DFT (r2SCAN) gives intermetallic MnPd6Pt5 (Cmmm) (remark: metallic, and in good metals electrons carry most of the heat) a ratio of bulk modulus to shear modulus of 3.23, a speed of sound (longitudinal) of 4.40 km/s, a shear-wave speed c_s of 2.06 km/s, a mean acoustic wave velocity of 2.32 km/s, a θ_Debye of 280 K and a lower limit of lattice thermal conductivity of 0.78 W m-1 K-1.
r²SCAN+U gives the cesium sodium neptunium iodide CsNa2NpI8 (P2/m) a V/N of 47 Å³ per atom.
DFT (r2SCAN) gives the lanthanum bismuth oxide La2Bi4O9 (P-3c1) a V/N of 17 Å³ per atom.
r²SCAN+U predicts that the sodium cerium indium bromide NaCeIn2Br6 (R3) has a magnetic moment on the cerium atom of 1.01 μ_B.